Simulation summary

monoclinic Li4 O5 Se1(001) surface (space group C2/c, monoclinic) (3.9 Å film) was studied in r²SCAN, where its ionization potential equals 5.6 eV. A Si-for-Bi substitution (Si_Bi) in cubic bismuth germanate (Bi4Ge3O12) (space group I-43d, cubic) (1 in 8) was studied in r²SCAN+D3(BJ)-ATM, where its energy of substitution equals -0.7 eV. Within PBEsol+SOC, an Ag-for-Fe substitution (Ag_Fe) in monoclinic ferrous pyrophosphate (Fe2P2O7) (space group C2/m, monoclinic) (1 in 6) is found to have a M_tot per cell of 20.99 μ_B, a highest spin magnetic moment among all atomic sites of 3.743 μ_B and a maximum on-site orbital magnetic moment (absolute value) of 0.129 μ_B. Within PBEsol, rhombohedral Br6 Sn1 Zr1 (space group R-3, rhombohedral) is found to have a hole conductivity effective mass (directional harmonic mean) of 1.087 m_e, a polycrystalline shear modulus in the Voigt-Reuss-Hill approximation of 10.48 GPa, an E_Hill of 26.12 GPa, an elastic stiffness coefficient c11 of 29.46 GPa and an elastic stiffness coefficient c12 of 6.88 GPa. Within r²SCAN-L, a neutral interstitial O atom (O_i) in tetragonal Co5 Se8 (space group I-4m2, tetragonal) (26-atom cell, Co-rich) (remark: doubtful: it includes the strain energy of another functional's geometry) is found to have a defect formation energy of 0.1 eV. A Cr-for-vanadium substitution (Cr_V) in A15 trivanadium silicide (4.17% Cr) was studied in r²SCAN (remark: doubtful: the cells may differ in a second way, such as a distortion that only some of them made, so their differences needn't come from the stated change), where its D(E) averaged from about 0.4 eV below to about 0.4 eV above EF equals 1.139 states/eV per atom. Within HSE06, orthorhombic Ba2 Hf1 S8 Sr2 Ti1 (space group Amm2, orthorhombic) is found to have a mass per unit volume of 4.358 g/cm3, an average nearest-neighbour interatomic distance of 2.590 Å, a lattice parameter a of 6.798 Å, a lattice parameter b of 6.800 Å, a c of 15.38 Å and an average distance between Ti and its 6 nearest neighbours of 2.392 Å. Within r²SCAN, orthorhombic P1 Sb1 Sr2 Zn1 (space group Ima2, orthorhombic) is found to have an E_form of -1.0 eV atom⁻¹. Within BEEF-vdW, β-nickel pyrophosphate(110) surface (5.0 Å film) (remark: not the ground state) is found to have an electron affinity (EA) of 6.4 eV. A W-for-Ti substitution (W_Ti) in hexagonal Se4 Ti3 (space group P63/m, hexagonal) (1 in 12) was studied in r²SCAN, where its lattice parameter a equals 9.843 Å, its c equals 3.577 Å, its mean dopant–neighbour distance over the 6 closest atoms equals 2.606 Å and its relative change in mean atomic volume equals -0.923 %. A (001)-oriented film of Hg1 K1 Se1 (about 7 Å thick (on the ordered crystal's own axes)) was studied in HSE06@PBE, where its computed VBM–CBM gap equals 1.5 eV. Within r²SCAN, hexagonal Cr1 Cu3 Pd3(0001) surface (space group P63/m, hexagonal) (6.6 Å film) (remark: not the ground state) is found to have a γ_surf of 1.5 J m⁻².